Simulation summary

When rhombohedral Sb3InS3Se3 (space group R3m, rhombohedral) is calculated with DFT-LDA, the formation energy per atom is -0.34 eV per atom.
We ran r2SCAN+rVV10 on rhombohedral GeSb2Se4 (space group R3m, rhombohedral) and found that its formation energy per atom is -0.23 eV per atom.
When orthorhombic TiHf2Mg (space group Pmm2, orthorhombic) is calculated with GGA-PBEsol, the formation energy per atom is 0.15 eV per atom.
We ran PW91 on Cd7ZnSe8 (space group P3m1) (remark: doubtful: it includes the strain energy of another functional's geometry) and found that its formation energy per atom is -0.62 eV per atom.
When tetragonal VTaO5 (space group I4mm, tetragonal) is calculated with GGA-PBE, the formation energy per atom is -2.42 eV per atom.
When monoclinic Sn2AuSb2 (space group C2/c, monoclinic) is calculated with PET-OMat-S (machine-learned potential), the formation energy per atom is -0.02 eV per atom.
We ran r2SCAN+rVV10 on trigonal Sn4Ge7Si (space group P3m1, trigonal) (remark: doubtful: it includes the strain energy of another functional's geometry) and found that its formation energy per atom is 0.11 eV per atom.
We ran GGA-PBEsol on orthorhombic Ti2YKO6 (space group Amm2, orthorhombic) (remark: doubtful: it includes the strain energy of another functional's geometry) and found that its formation energy per atom is -3.07 eV per atom.
We ran r²SCAN on orthorhombic Al5Ag2Ni (space group Pmm2, orthorhombic) (remark: doubtful: it includes the strain energy of another functional's geometry) and found that its formation energy per atom is -0.07 eV per atom.
We ran DFT-LDA on orthorhombic ordered Ta0.5Nb0.5O2 (space group Cmmm, orthorhombic) and found that its formation energy per atom is -3.11 eV per atom.
When HfNbSi (space group Pnma) is calculated with GGA-PBE, the formation energy per atom is -0.73 eV per atom.
When monoclinic TiWV2O8 (space group Pm, monoclinic) is calculated with r2SCAN+rVV10 (remark: doubtful: it includes the strain energy of another functional's geometry), the formation energy per atom is -2.75 eV per atom.
We ran GGA-PBE on cubic MoHfBaO6 (space group F-43m, cubic) and found that its formation energy per atom is -2.73 eV per atom.
We ran PET-OMat-S (machine-learned potential) on monoclinic CuNiFe2 (space group Cm, monoclinic) and found that its formation energy per atom is 0.08 eV per atom.
We ran GGA-PBE on orthorhombic TiMoCSn (space group Pmm2, orthorhombic) and found that its formation energy per atom is 0.76 eV per atom.
We ran r²SCAN on orthorhombic Al3MgB8 (space group Fmmm, orthorhombic) and found that its formation energy per atom is -0.11 eV per atom.
We ran PET-OMAD-S (machine-learned potential) on Ti2NI (space group P-6m2) and found that its formation energy per atom is -0.74 eV per atom.
When orthorhombic VZrSi2 (space group Pmmm, orthorhombic) is calculated with PET-MAD-S 1.6 (machine-learned potential), the formation energy per atom is -0.31 eV per atom.
When Pb2SeTe (space group P4/mmm) is calculated with DFT-LDA (remark: doubtful: it includes the strain energy of another functional's geometry), the formation energy per atom is -0.39 eV per atom.
We ran GGA-PBE on rhombohedral ordered PbGe0.5Si0.5 (space group R3m, rhombohedral) and found that its formation energy per atom is 0.34 eV per atom.
When trigonal WVSb2 (space group P-3m1, trigonal) is calculated with GGA-PBEsol (remark: doubtful: it includes the strain energy of another functional's geometry), the formation energy per atom is 0.35 eV per atom.
When tetragonal PbLi2PSb (space group P4mm, tetragonal) is calculated with GGA-PBEsol, the formation energy per atom is -0.14 eV per atom.
We ran GGA-PBE on MgCd2HgTe4 (space group Amm2) and found that its formation energy per atom is -0.48 eV per atom.
We ran GGA-PBEsol on rhombohedral copper stannate (space group R32, rhombohedral) and found that its formation energy per atom is -1.12 eV per atom.